Formula & Symmetry & Functional & Remark & Result \\
\hline
Li2CuAgO4 & Pmm2 & SevenNet-l3i5 (machine-learned potential) & - & frequency of the highest optical mode at Γ in the computed cell 588.1 cm⁻¹ \\
Sc2Co3CuAu3 & Cm & MACE-MPA-0 (machine-learned potential) & - & frequency of the highest optical mode at Γ in the computed cell 222.2 cm⁻¹ \\
trigonal BaCa2MgSn2O8 & #147 & MACE-MPA-0 (machine-learned potential) & - & frequency of the highest optical mode at Γ in the computed cell 714.9 cm⁻¹ \\
Sr2HfZrO6 & P4/m & DFT-LDA & - & frequency of the highest optical mode at Γ in the computed cell 794.9 cm⁻¹ \\
cubic NiAg7Al8 & #221 & PET-OMat-S (machine-learned potential) & - & frequency of the highest optical mode at Γ in the computed cell 264.9 cm⁻¹ \\
Zr2WSi2 & P4/mbm & GGA-PBEsol & - & frequency of the highest optical mode at Γ in the computed cell 449.9 cm⁻¹; Voigt-Reuss-Hill Poisson ratio ν_VRH 0.229; isotropic aggregate V_P 6.409 km s⁻¹; transverse elastic wave velocity in the polycrystal 3.798 km s⁻¹; Debye temperature (elastic) 490.1 K \\
monoclinic Ag2In2SO3 & #6 & SevenNet-l3i5 (machine-learned potential) & - & frequency of the highest optical mode at Γ in the computed cell 484.6 cm⁻¹ \\
monoclinic BaCa3La2Nb2O12 & #6 & SevenNet-0+D3(BJ) (machine-learned potential) & - & frequency of the highest optical mode at Γ in the computed cell 736.2 cm⁻¹ \\
orthorhombic SrPb2Zr3F18 & #71 & SevenNet-0+D3(BJ) (machine-learned potential) & - & frequency of the highest optical mode at Γ in the computed cell 606.5 cm⁻¹; mixing enthalpy with respect to Fm-3m SrZrF6 and Fm-3m PbZrF6 0.530 meV/atom \\
monoclinic Ga4Te2SeS & #6 & rev-vdW-DF2 & - & frequency of the highest optical mode at Γ in the computed cell 302.3 cm⁻¹; mixing enthalpy with respect to P2/m Ga2TeS and P2/m Ga2TeSe 3.330 meV/atom \\
orthorhombic ScUCu4Si4 & #74 & PET-OMat-S (machine-learned potential) & - & frequency of the highest optical mode at Γ in the computed cell 400.6 cm⁻¹; mixing enthalpy with respect to P4/nmm UCu2Si2 and P4/nmm ScCu2Si2 5.552 meV/atom \\
tetragonal Hf4Ta3MoNb4 & #107 & PET-OMat-S (machine-learned potential) & - & frequency of the highest optical mode at Γ in the computed cell 190.3 cm⁻¹; mixing enthalpy with respect to P4/nmm HfTaNb and P4/nmm HfMoNb 11.68 meV/atom \\
monoclinic Hg2Zn4S2Te3Se & #8 & MACE-MPA-0 (machine-learned potential) & - & frequency of the highest optical mode at Γ in the computed cell 274.8 cm⁻¹; mixing enthalpy with respect to P3m1 HgZn2SSe2 and P3m1 HgZn2STe2 3.495 meV/atom \\
cubic Au3TaS4 & #215 & GGA-PBEsol & - & frequency of the highest optical mode at Γ in the computed cell 379.2 cm⁻¹; Voigt-Reuss-Hill Poisson ratio ν_VRH 0.285; isotropic aggregate V_P 3.069 km s⁻¹; transverse elastic wave velocity in the polycrystal 1.684 km s⁻¹; Debye temperature (elastic) 190.7 K \\
trigonal strontium metaniobate & #162 & DFT-LDA & - & frequency of the highest optical mode at Γ in the computed cell 744.1 cm⁻¹ \\
tetragonal Ca8SnPbO10 & #75 & SevenNet-0 (machine-learned potential) & - & frequency of the highest optical mode at Γ in the computed cell 410.6 cm⁻¹; mixing enthalpy with respect to I4 Ca4PbO5 and I4 Ca4SnO5 0.911 meV/atom \\
orthorhombic Pb8SeS5Te2 & #42 & PET-OMat-S (machine-learned potential) & - & frequency of the highest optical mode at Γ in the computed cell 208.9 cm⁻¹ \\
tetragonal KLaZrSnO6 & #82 & MACE-MPA-0 (machine-learned potential) & - & frequency of the highest optical mode at Γ in the computed cell 708.0 cm⁻¹ \\
hexagonal Au6InSb & #187 & r²SCAN & doubtful: it relaxed to a cell whose proportions differ from the given one's by over 8% & frequency of the highest optical mode at Γ in the computed cell 153.5 cm⁻¹ \\
orthorhombic Cu2BiSbS2F4 & #38 & PET-MAD-S 1.6 (machine-learned potential) & - & frequency of the highest optical mode at Γ in the computed cell 437.2 cm⁻¹ \\
LaAlSiO5 & C2/c & SevenNet-l3i5+D3(BJ) (machine-learned potential) & - & frequency of the highest optical mode at Γ in the computed cell 929.5 cm⁻¹ \\
triclinic Th2Pb2IBr11 & #1 & GGA-PBEsol & - & frequency of the highest optical mode at Γ in the computed cell 204.3 cm⁻¹; mixing enthalpy with respect to P-31c ThPbI6 and P-31c ThPbBr6 1.357 meV/atom; orientationally averaged effective hole mass (harmonic average) 0.668 mₑ \\
cubic Cu4SnPb7 & #215 & GGA-PBEsol & - & frequency of the highest optical mode at Γ in the computed cell 126.4 cm⁻¹; mixing enthalpy with respect to Fm-3m CuSn2 and Fm-3m CuPb2 3.042 meV/atom \\
triclinic Zr3TaSi4C8 & #1 & SevenNet-l3i5 (machine-learned potential) & - & frequency of the highest optical mode at Γ in the computed cell 812.5 cm⁻¹; mixing enthalpy with respect to Cm TaSiC2 and Cm ZrSiC2 -18.78 meV/atom \\
tetragonal AlInGa2As4 & #111 & r²SCAN & - & frequency of the highest optical mode at Γ in the computed cell 352.2 cm⁻¹; mixing enthalpy with respect to P-43m AlGa3As4 and P-43m AlIn3As4 14.52 meV/atom \\
orthorhombic ordered Hf1.5Zr0.5O & #74 & MACE-MPA-0 (machine-learned potential) & - & frequency of the highest optical mode at Γ in the computed cell 449.9 cm⁻¹ \\
orthorhombic Lu2Cu2SrPbSe6 & #38 & PET-OMat-S (machine-learned potential) & - & frequency of the highest optical mode at Γ in the computed cell 181.9 cm⁻¹; mixing enthalpy with respect to Cmcm LuCuPbSe3 and Cmcm LuCuSrSe3 0.578 meV/atom \\
orthorhombic Ag2InAsSe4 & #39 & PET-MAD-S 1.6 (machine-learned potential) & - & frequency of the highest optical mode at Γ in the computed cell 253.6 cm⁻¹ \\
monoclinic BiSbTe2O7 & #5 & GGA-PBEsol & - & frequency of the highest optical mode at Γ in the computed cell 687.2 cm⁻¹ \\
monoclinic MnCr3Al4B4 & #8 & PET-OMat-S (machine-learned potential) & - & frequency of the highest optical mode at Γ in the computed cell 921.2 cm⁻¹; mixing enthalpy with respect to Cmmm MnAlB and Cmmm CrAlB -4.683 meV/atom \\
tetragonal ZrSc5Fe4Cu2 & #139 & SevenNet-0 (machine-learned potential) & - & frequency of the highest optical mode at Γ in the computed cell 232.8 cm⁻¹; mixing enthalpy with respect to P4/mmm Sc3Fe2Cu and P4/mmm Zr3Fe2Cu -42.57 meV/atom \\
orthorhombic Ba2Sc2Cu2TeSe5 & #38 & MACE-MPA-0 (machine-learned potential) & - & frequency of the highest optical mode at Γ in the computed cell 234.8 cm⁻¹; mixing enthalpy with respect to Cmcm BaScCuTe3 and Cmcm BaScCuSe3 16.20 meV/atom \\